Calculated properties

MgNi2(BO3)2 (space group P2/m, monoclinic); r2SCAN+U; volume 9.2 Å3/atom
Mn2TiO4 (space group R3m, rhombohedral); r2SCAN+U; maximum local magnetic moment 4.07 Bohr magnetons; magnetic polarization J 0.00 T; E(lowest non-FM order) − E(FM) -49.1 meV per magnetic atom; vs expt.: Mn2TiO4 (spinel, Fd-3m): saturation moment per atom = 0.071 μB (4.2 K, saturation); Mn2TiO4 (α, P4122): ordered moment = 4.8 μB (for Mn, Mn II and Mn III sites, neutron diffraction)
Na3VS4 (space group P-42_1c, tetragonal); r2SCAN+rVV10 (remark: the crystal is unstable); reaction energy for loss of solid sulfur 0.62 eV per S atom
LaMoSiH (space group P4/nmm, tetragonal); r²SCAN; density 6.21 g/cc; cohesive energy 4.74 eV atom⁻¹; DOS at the Fermi level 0.41 per eV per atom
AgTaO3 (space group I4/mcm, tetragonal); r²SCAN; density 9.21 g/cc; formation energy ΔE_cp relative to the most competing phases 3 meV per atom; cohesive energy 6.10 eV atom⁻¹; vs expt.: AgTaO3 (perovskite type): density = 9.244 g/cm³ (X-ray cell volume)
Zn(BF4)2 (space group P-3); r2SCAN+rVV10; bulk modulus 26 GPa
K2NbClF6 (space group Fmm2, orthorhombic); r2SCAN+rVV10; density 2.69 g/cc; formation energy ΔE_cp relative to the most competing phases 30 meV per atom; cohesive energy 4.69 eV atom⁻¹
NaRh2GaAs (space group I4mm, tetragonal); r2SCAN+rVV10; ΔH_f -0.56 eV atom⁻¹
Ca2MgMoO6 (space group R3, rhombohedral); r2SCANh; volume 12.3 Å3/atom
LaCo2B2C (space group I4/mmm, tetragonal); r²SCAN; maximum local magnetic moment 1.21 Bohr magnetons; magnetic polarization J 0.00 T; modulus of the electron spin polarization P(E_F) 0.0 %; E(lowest non-FM order) − E(FM) -43 meV per magnetic atom
CuPN2 (space group I-42d); HSEsol; volume 9.4 Å3/atom
Cs2CuInCl6 (space group Fm-3m, cubic); HSE06 with spin-orbit coupling; calculated energy gap 1.22 eV
LiGaSiTe4 (space group I-4, tetragonal); r²SCAN; volume 31.0 Å3/atom
Ho2Au5 (space group P2_1/m, monoclinic); PBE; G 31.8 GPa; E-modulus 87 GPa
Cs2LiAgCl4 (space group I-42d, tetragonal); HSE06; calculated energy gap 5.05 eV
SnWO3 (space group P-1, triclinic); a learned potential, which relaxed it where DFT didn't; MLIP-optimized volume 15.74 Å3/atom; formation energy after relaxation with a machine-learned potential only -1.638 eV atom⁻¹; MLIP E_hull (MLIP-relaxed structure) 206 meV per atom
CsCl-type MgAu; PBE; density 10.17 g/cc; formation energy ΔE_cp relative to the most competing phases -70 meV per atom; cohesive energy 2.88 eV atom⁻¹; DOS at the Fermi level 0.28 per eV per atom
spinel Cu2GeO4; r²SCAN; calculated E_g (direct) 1.50 eV
Sn9Si16O30S20 (space group C2, monoclinic); r2SCAN+rVV10; total magnetic moment per atom 0.00 Bohr magnetons per atom
Cu2SnBr2Cl4 (space group P1, triclinic); HSE06; volume 28.9 Å3/atom
BaGe7P12 (space group R-3); r2SCAN+rVV10; G 39 GPa; E-modulus 94 GPa
Li2ZnSiO4 (space group Pc); r²SCAN; volume 10.2 Å3/atom
Ba2CrNbO6 (space group Fm-3m, cubic); r²SCAN; energy required to liberate one O2 molecule 9.29 eV per molecule; weight fraction released as O2 in the first step 4.7 %
Be(HF2)2 (space group I-42d); PBE; ΔH_f -2.27 eV atom⁻¹